Calculated properties

According to PBEsol, neutral Vac_N (site 1 of 3) in Sc₄InN₅ (No. 166) (relative to the pure elements, supercell of 30 atoms) has a formation energy of 2.0 eV.
At the PET-OMat-S (machine-learned potential) level, neutral Ta_Nb (site 2 of 3) in HfTa₂Nb₃N₆ (No. 6) (relative to the pure elements, supercell of 24 atoms) shows a formation energy of -0.1 eV.
According to LDA, neutral Vac_N (next to 6 Zr) in HfZrN₂ (No. 164) (relative to the pure elements, supercell of 32 atoms) has a formation energy of 4.2 eV.
At the SevenNet-l3i5 (machine-learned potential) level, neutral Mg_Zn in ZnMgSeTe (No. 156) (relative to the pure elements, supercell of 36 atoms) shows a formation energy of -1.2 eV.
At the RPBE level, neutral Vac_Si (site 1 of 3) in SnSi₅Ge₆ (No. 25) (relative to the pure elements, supercell of 24 atoms) (remark: doubtful) shows a formation energy of 2.0 eV.
At the PBEsol level, a neutral Al vacancy (site 2 of 6) in Ru3CoAl6 (P3m1) (30-atom cell, from the pure elements) shows a formation energy of 3.5 eV.
According to r2SCAN+rVV10, a neutral Bi-on-Zr antisite in ZrCoBi (F-43m) (48-atom cell, from the pure elements) (remark: doubtful: it includes the strain energy of another functional's geometry) has a formation energy of 3.1 eV.
At the PBE level, neutral Oᵢ in ZrTiN₂ (No. 187) (relative to the pure elements, supercell of 36 atoms) (remark: doubtful: it includes the strain energy of another functional's geometry) shows a formation energy of 0.6 eV.